Computed values

With HSE06 on r2SCAN geometries, we obtain for an O atom (bonded to 3 In at 2.06 to 2.12 Å) in amorphous InGaZnO₄ generated with a cooling rate of 270 K/ps (sample 6, generated by quenching, no defect introduced) (remark: such values missed their lab check; a learned potential made the glass) a ¹⁷O QCC (C_Q) of 4.37 MHz.